Simulation summary

Ca2IrInO6 (No. 12) by MACE-MPA-0 (machine-learned potential) => energy of formation -1.99 eV/atom
In2Si2O7 (No. 12), -4.5% biaxial strain in the (010) plane, other dimensions held by PBEsol => energy relative to the unstrained cell 65.72 meV/atom, mean in-plane stress, positive in tension -20.70 GPa